Task: estimate the DFT (PBE) result for HfZrN2 in P-6m2 (-0.5% uniaxial strain along [1-100]).
Answer: mean atomic volume 11.9 Å3/atom